Calculated properties

r2SCAN predicts that an O atom (bonded to 2 In and 1 Ga; 3.54 Å from the defect) at interstitial H (charge -1; as a hydroxyl; nearest metals Ga at 2.5 Å, Zn at 2.5 Å, Ga at 2.9 Å, Zn at 2.9 Å and Zn at 3.2 Å) in low-density amorphous InGaZnO4 (4.75 g/cm³) (remark: not checked against measurements; a learned potential made the glass; metals trap two of the electrons, and in HSE06 such forms are almost never as stable as charge +1; includes a lasting rearrangement of the glass; without the cell's charged background, about 0.2 eV higher per unit of positive charge; with the core hole its sign may differ) has an O 1s XPS binding energy shift (initial-state approximation) referenced to the mean of all O sites in the defect-free film of 0.00 eV and an O 1s BE shift (initial state only, same atom, defective minus pristine) of 0.00 eV.